Calculated properties

Ba$_2$Mg$_3$Si$_4$ [C2/m] by DFT-r2SCAN (remark: the magnetic order is undecided) -> net magnetic moment μ 0.06 μB per atom